[r²SCAN] trigonal BiNa2K3F9 [P-3m1, no. 164]: avg. Bader charge (K) = 0.90 e, avg. Bader charge (Na) = 0.90 e, avg. Bader charge (Bi) = 2.53 e, avg. Bader charge (F) = -0.78 e